crystal; system; method; remark; Hf 4f7/2 BE (vs. E_vac of the adsorbate-free surface, one-point calibration to experiment) [eV]
a-HfO2 with OH coverage of 6.7 nm⁻²; "surface Hf atom (bonded to 6 O, and to N of the adsorbate; 3.1 Å below the adsorbate-free surface's top heavy atom; one of 2 alike) beside intact adsorbed NH, surface coverage 0.84 nm⁻²"; r2SCAN ΔSCF on r2SCAN+rVV10 geometries; "its lab check passed, but had no case like this; one small patch, and a learned potential made the glass; its calibration, in a metal, may not carry over; a bond of the surface opens; less sure for a transition metal in a compound"; 20.57